crystal	space group	theory	vibrational free energy (50 K) [meV/atom]	vibrational free energy (100 K) [meV/atom]	vibrational free energy (200 K) [meV/atom]	vibrational free energy (298 K) [meV/atom]	vibrational free energy (600 K) [meV/atom]	vibrational free energy (1000 K) [meV/atom]
Mg7Ba6H26	No. 71	r2SCAN meta-GGA	120	118	111	99	36	-94
KSrB3H12	No. 33	r2SCAN meta-GGA	190	188	180	168	108	-10
Fe2ScSi2	No. 57	r2SCAN meta-GGA	51	50	40	22	-73	-256
Nd2RhSi3	P6/mmm	r2SCAN meta-GGA	37	34	17	-10	-135	-360
InCuBaSe3	No. 63	r2SCAN+rVV10	20	13	-14	-54	-218	-496
AgLaSrS3	No. 11	r2SCAN+rVV10	28	24	2	-30	-172	-420
Cr2Al4O9	No. 165	r2SCAN+U	88	88	85	76	18	-112
K2Sb4S7	No. 15	r2SCAN+rVV10	30	24	2	-31	-175	-425
RuBa3NaO6	No. 167	r2SCAN meta-GGA	50	47	34	12	-95	-294
NiFeTeO6	P42nm	r2SCAN+U	71	70	63	50	-28	-185
Be2Si2As3P	No. 5	r2SCAN meta-GGA	60	58	49	31	-60	-238
ZnHgTe2	No. 31	r2SCAN+rVV10	17	8	-24	-68	-248	-546
NbCu3Se2S2	No. 35	r2SCAN meta-GGA	34	30	11	-18	-150	-384
AlYb2Si2	No. 127	r2SCAN meta-GGA	35	31	14	-14	-142	-371
Sr4NiO6	R-3c	r2SCAN+U	54	52	41	22	-76	-262
GaSCl	No. 31	r2SCAN+rVV10	39	35	17	-10	-136	-362